Calculated properties

Q: What does DFT (r2SCAN) give for VTl$_{3}$Se$_{2}$S$_{2}$ (space group Fmm2)?
A: The static dielectric constant κ is 21.7.

Task: estimate the DFT (PBEsol) result for ordered Na$_{0.8}$Li$_{0.2}$I (space group R$\bar{3}$m).
Answer: static dielectric constant κ 9.0

Task: estimate the r2SCAN+D3(BJ) result for CuBS2 (space group I-42d).
Answer: static dielectric constant κ 9.0

Task: estimate the DFT (PBEsol) result for ordered Mg$_{0.5}$Cd$_{0.5}$Te$_{0.75}$S$_{0.25}$ (space group Cm) (remark: doubtful).
Answer: static dielectric constant κ 9.6

Q: What does DFT (r2SCAN) give for SrHfO3 (space group Cmcm) (+1.5% biaxial strain in the (001) plane)?
A: The static dielectric constant κ is 31.2.
In the lab, unstrained SrHfO3 (Pnma) shows a static permittivity of 28 (single crystal).

Task: estimate the r2SCAN+D3(BJ) result for vacancy-ordered double perovskite SnRb$_{2}$Cl$_{6}$ (under uniaxial strain of -1% in the [001] direction).
Answer: static dielectric constant κ 5.9

Task: estimate the DFT (PBEsol) result for Fr$_{4}$ZnP$_{2}$ (francium zinc phosphide) (space group R$\bar{3}$m) (remark: doubtful).
Answer: static dielectric constant κ 10.2

Task: estimate the DFT (PBEsol) result for Zn4SSe3 (space group P3m1).
Answer: static dielectric constant κ 9.8

Task: estimate the DFT (r2SCAN) result for tetragonal Rb5KSOTe (space group P4mm, tetragonal) (remark: doubtful).
Answer: static dielectric constant κ 9.9

Task: estimate the DFT (r2SCAN) result for K2TaNb5O16 (space group P1).
Answer: static dielectric constant κ 21.3

Task: estimate the DFT (PBEsol) result for Tl$_{2}$PdHgBr$_{6}$ (thallium palladium mercury bromide) (space group C2/m) (keeping the Tl$_{2}$PdHgCl$_{6}$ lattice) (remark: doubtful).
Answer: static dielectric constant κ 14.4

Task: estimate the r2SCAN+D3(BJ) result for Ga$_{2}$S$_{2}$Te (space group Cc).
Answer: static dielectric constant κ 10.3

Task: estimate the DFT (r2SCAN) result for ordered Ga$_{0.2}$Al$_{0.8}$P$_{0.2}$As$_{0.8}$ (space group Imm2) (external pressure of 6 GPa).
Answer: static dielectric constant κ 10.1

Q: What does r2SCAN+D3(BJ) give for AuSr$_{2}$O$_{2}$Cl (space group R$\bar{3}$m) (keeping the Sr$_{2}$AuO$_{2}$Br lattice)?
A: The static dielectric constant κ is 8.4.

Q: What does DFT (r2SCAN) give for Ca$_{2}$As$_{3}$PN$_{8}$ (space group P1)?
A: The static dielectric constant κ is 11.1.

Q: What does DFT (PBEsol) give for Nb$_{2}$O$_{5}$ (niobium oxide) (space group C2/m) (+3% uniaxial deformation along [001], cell otherwise fixed)?
A: The static dielectric constant κ is 29.2.
Experimentally, unstrained Nb2O5 (amorphous) has a static permittivity of 41.4 (ac value).

Task: estimate the DFT (PBEsol) result for ZrTi2Pt3Si3 (space group P3m1) (-1% biaxial strain in the (0001) plane).
Answer: static dielectric constant κ 22.1

Task: estimate the DFT (r2SCAN) result for CdGa$_{2}$Te$_{4}$ (cadmium gallium telluride) (space group P$\bar{4}$2m) (remark: doubtful).
Answer: static dielectric constant κ 11.7

Task: estimate the DFT (PBEsol) result for Sr$_{6}$S$_{5}$Te (space group C2/m).
Answer: static dielectric constant κ 12.4

Task: estimate the DFT (r2SCAN) result for AgGaBr$_{4}$ (silver gallium bromide) (space group C2).
Answer: static dielectric constant κ 5.4

Q: What does DFT (PBEsol) give for SrLaPSe (space group R3m) (+1.6% biaxial strain in the (0001) plane, other dimensions held) (remark: doubtful)?
A: The static dielectric constant κ is 20.9.

Q: What does SOGGA give for Ca$_{2}$NaPO (space group P4/mmm) (remark: doubtful)?
A: The static dielectric constant κ is 27.1.

Q: What does DFT (PBEsol) give for wurtzite BeO (space group P63mc) (-1% biaxial strain in the (10-10) plane)?
A: The static dielectric constant κ is 6.9.
In the lab, unstrained BeO (P63mc) shows a static permittivity of 6.9 (ceramic, at 1 MHz).

Task: estimate the DFT (r2SCAN) result for BeZn$_{3}$Te$_{4}$ (beryllium zinc telluride) (space group P$\bar{4}$3m) (-0.75% (111) biaxial strain).
Answer: static dielectric constant κ 9.9

Task: estimate the r2SCAN+D3(BJ) result for CaGeO$_{3}$ perovskite (space group Pnma) (+1% uniaxial deformation along [001], cell otherwise fixed).
Answer: static dielectric constant κ 18.3
When CaGeO3 (perovskite, Pnma) is measured, the static permittivity is 25 (approximate, decompressed high-pressure phase, infrared reflectivity).

Task: estimate the DFT (PBEsol) result for ordered Mg$_{0.25}$Cd$_{0.5}$Hg$_{0.25}$S (space group Pm) (under uniaxial strain of -1.2% in the [001] direction) (remark: doubtful).
Answer: static dielectric constant κ 10.4

Task: estimate the DFT (PBEsol) result for Li$_{2}$TiF$_{6}$ (lithium titanium fluoride) (space group P$\bar{3}$1m).
Answer: static dielectric constant κ 11.4

Task: estimate the DFT (r2SCAN) result for AuAsO$_{2}$ (space group P2$_{1}$/m) (+1.6% (001) biaxial strain) (remark: doubtful: this method may have relaxed the cell to another structure than the given one).
Answer: static dielectric constant κ 15.3

Task: estimate the DFT (PBEsol) result for Cs2Au2Zn2TeSe3 (space group Cm).
Answer: static dielectric constant κ 11.2

Q: What does DFT (r2SCAN) give for CsCa$_{2}$TaO$_{5}$ (cesium calcium tantalum oxide) (space group Immm) (keeping the RbCa$_{2}$TaO$_{5}$ lattice)?
A: The static dielectric constant κ is 20.4.

Task: estimate the DFT (PBEsol) result for FrKI2 (space group R-3m) (-1.5% biaxial strain in the (0001) plane).
Answer: static dielectric constant κ 5.7

Task: estimate the DFT (PBEsol) result for ordered Al$_{0.5}$Sc$_{0.5}$N (space group C2/m) (+1.5% (100) biaxial strain).
Answer: static dielectric constant κ 53.1